When an O atom (neighbours Ga at 1.91 Å (which has 4 O), Zn at 1.94 Å (3 O), Zn at 2.02 Å (3 O), Zn at 2.21 Å (6 O); 3.03 Å from the defect) at an O vacancy (charge 0; the missing O was bonded to 1 In, 1 Ga and 2 Zn; nearest metals Ga at 1.5 Å, In at 1.9 Å, Zn at 2.2 Å, Zn at 2.5 Å and In at 3.5 Å) in a-InGaZnO4 (cooling rate 270 K/ps) is calculated with HSE06 ΔSCF on r2SCAN geometries (remark: not checked against measurements; a learned potential made the glass), the ΔE_B(O 1s) with respect to the pristine-film O average is 0.53 eV.
When a complex of a vacancy on the O sublattice and P replacing Si in alpha-quartz SiO2 (charge +1, C1 symmetry, atom: the defect's P, with 3 O and 1 Si as neighbours) is calculated with r2SCAN, the on-site IFC along the stiffest principal axis (rest of the lattice fixed) is 53.0 eV/Å², the on-site force constant along the intermediate principal axis (all other atoms fixed) is 52.1 eV/Å² and the smallest eigenvalue of the on-site force-constant matrix with all other atoms held fixed is 41.2 eV/Å².